Computed values

## Cu$_{2}$ZnSnSe$_{4}$ in Pmn2$_{1}$, no. 31
DFT-r2SCAN results
optical reflectivity at a wavelength of 589 nm: 27.39 %
RI at 589 nm: 2.979
589 nm extinction coefficient: 0.761
RI at 193 nm: 2.297
193 nm extinction coefficient: 2.013